Crystal & Functional & Result \\
\hline
rhodium(111) (Fm$\bar{3}$m) deposited on molybdenum disulfide (0001) (P6$_3$/mmc) & r2SCAN+rVV10 & smallest cross-interface atomic separation 2.31 Å; dipole potential step across the interface 0.188 eV \\
silver(111) (Fm$\bar{3}$m) deposited on BiAlO$_3$(11$\bar{2}$0) (R3c) & r2SCAN+rVV10 & smallest cross-interface atomic separation 2.18 Å \\
gold(111) (Fm$\bar{3}$m) deposited on molybdenum ditelluride (0001) (P6$_3$/mmc) & r2SCAN+rVV10 & smallest cross-interface atomic separation 2.81 Å; dipole potential step across the interface 0.843 eV \\
Fm-3m Pt(100) on I-42m Cu2CdGeSe4(001) & r2SCAN+rVV10 & smallest cross-interface atomic separation 2.42 Å; dipole potential step across the interface 1.26 eV \\
Ba$_2$NF(10$\bar{1}$4) (R$\bar{3}$m) deposited on silicon(100) (Fd$\bar{3}$m) & r2SCAN+rVV10 & smallest cross-interface atomic separation 1.73 Å \\
C2/m TaAs2(100) on Ama2 Sr2GeSe4(010) & r2SCAN+rVV10 & smallest cross-interface atomic separation 2.68 Å; dipole potential step across the interface 1.34 eV \\
titanium aluminide (101) (P4/mmm) deposited on silicon nitride (10$\bar{1}$0) (P31c) & r2SCAN+rVV10 & smallest cross-interface atomic separation 1.90 Å; dipole potential step across the interface -1.61 eV \\
CaCd$_2$As$_2$(0001) (P$\bar{3}$m1) deposited on silicon(111) (Fd$\bar{3}$m) & r2SCAN+rVV10 & smallest cross-interface atomic separation 2.44 Å \\
chromium monoboride (010) (Cmcm) deposited on nickel oxide (100) (Fm$\bar{3}$m) & r2SCAN+rVV10 & smallest cross-interface atomic separation 1.96 Å; dipole potential step across the interface 1.25 eV \\
PtCoO$_2$(0001) (R$\bar{3}$m) deposited on scandium disilicate (110) (C2/m) & r2SCAN+rVV10 & smallest cross-interface atomic separation 2.03 Å; dipole potential step across the interface 0.360 eV \\
Mn$_2$Au(001) (I4/mmm) deposited on MgAl$_2$Se$_4$(0001) (R$\bar{3}$m), coincidence cell 2 & r2SCAN+rVV10 & smallest cross-interface atomic separation 2.43 Å; dipole potential step across the interface 0.476 eV \\
titanium trialuminide (001) (I4/mmm) deposited on potassium hexachloroplatinate (110) (Fm$\bar{3}$m) & r2SCAN+rVV10 & smallest cross-interface atomic separation 2.37 Å; dipole potential step across the interface -1.08 eV \\